First-principles data

Y2Mo2O7 pyrochlore, biaxial ε∥ = +1%, (001) plane by PBEsol → density of states within about 0.4 eV of the Fermi energy 0.308 states/eV per atom, DOS spin polarization near EF 82.23 %, largest on-site spin moment 1.688 μ_B, elastic strain energy 2.340 meV/atom, mean biaxial stress (tension positive) 3.347 GPa
ZrTaSn2S8 (space group P2/m), +2.4% (100) biaxial strain, out-of-plane dimension fixed by optB88-vdW → density of states within about 0.4 eV of the Fermi energy 0.229 states/eV per atom
Fe9Al8In4 (space group P1), biaxial ε∥ = +0.75%, (100) plane by r2SCAN → density of states within about 0.4 eV of the Fermi energy 0.408 states/eV per atom, DOS spin polarization near EF -38.69 %, largest on-site spin moment 2.619 μ_B, elastic strain energy 1.230 meV/atom, mean biaxial stress (tension positive) 1.698 GPa
Mg2Ge3ZnS6 (space group P2/m) by LDA → density of states within about 0.4 eV of the Fermi energy 0.058 states/eV per atom
HfTiV2Ge2 (space group Cmcm) by r2SCAN → density of states within about 0.4 eV of the Fermi energy 0.563 states/eV per atom, ΔE vs. I4mm order 2.645 meV/atom
CdPtSi (space group Pnma) by MS2 → density of states within about 0.4 eV of the Fermi energy 0.320 states/eV per atom
MnAg2Ga (space group P4/mmm) by LDA → density of states within about 0.4 eV of the Fermi energy 0.478 states/eV per atom, largest on-site spin moment 3.204 μ_B
Sc3MoHf3N8 (space group R-3m) by MVS → density of states within about 0.4 eV of the Fermi energy 0.329 states/eV per atom
Sr3Sc2O7 (space group I4/mmm), biaxial ε∥ = -0.75%, (001) plane by PBEsol → density of states within about 0.4 eV of the Fermi energy 0.887 states/eV per atom, elastic strain energy 1.360 meV/atom, mean biaxial stress (tension positive) -1.861 GPa
VSi7C8 (space group P3m1) by PBEsol → density of states within about 0.4 eV of the Fermi energy 0.131 states/eV per atom, DOS spin polarization near EF 2.44 %, largest on-site spin moment 0.389 μ_B
HfTa2VO8 (space group C222), P = 9 GPa by MS2 → density of states within about 0.4 eV of the Fermi energy 0.210 states/eV per atom, DOS spin polarization near EF 74.88 %, largest on-site spin moment 2.292 μ_B
CsRbF4 (space group Cmmm) by PBEsol → density of states within about 0.4 eV of the Fermi energy 0.636 states/eV per atom
Sc8Cd3Ag (space group C2/m), [010], [100] shear strain component = +2.25% by PBEsol → density of states within about 0.4 eV of the Fermi energy 1.385 states/eV per atom, elastic strain energy 0.739 meV/atom, shearing stress (τ) 0.545 GPa
Ba5V5O14 (space group P-3m1), P = 4 GPa by r2SCAN → density of states within about 0.4 eV of the Fermi energy 0.264 states/eV per atom, DOS spin polarization near EF 95.99 %, largest on-site spin moment 1.974 μ_B
Sc3Co2Zn (space group P4/mmm), no spin by AM05 → density of states within about 0.4 eV of the Fermi energy 0.643 states/eV per atom
Ag12CuIn3 (space group P4/mmm) by AM05 → density of states within about 0.4 eV of the Fermi energy 0.300 states/eV per atom
TaMo4Se10 (space group P1), P = 4.5 GPa by PBEsol → density of states within about 0.4 eV of the Fermi energy 0.312 states/eV per atom
MgPd2Zn (space group Fm-3m) by MS0 (remark: doubtful: the k-mesh, or the interpolation on it, may be too coarse) → density of states within about 0.4 eV of the Fermi energy 0.331 states/eV per atom
YbFe2Ge2 (space group I4/mmm), ferromagnetic configuration by LDA → density of states within about 0.4 eV of the Fermi energy 2.487 states/eV per atom, DOS spin polarization near EF -17.34 %, largest on-site spin moment 1.564 μ_B
Zr5GaSn2 (space group I4/mcm) by v2-sregTM → density of states within about 0.4 eV of the Fermi energy 0.951 states/eV per atom
NbCo3 (space group R-3m) by PBEsol → density of states within about 0.4 eV of the Fermi energy 1.102 states/eV per atom
C14H10N4Se4 (space group P-1) by r2SCAN → density of states within about 0.4 eV of the Fermi energy 0.125 states/eV per atom
ReNb2WSe8 (space group Pmm2) by BEEF-vdW → density of states within about 0.4 eV of the Fermi energy 0.322 states/eV per atom
Ir2Pd2CoNi3Si4 (space group Pmm2) by PBEsol → density of states within about 0.4 eV of the Fermi energy 0.561 states/eV per atom, ΔE vs. Fmm2 order 3.739 meV/atom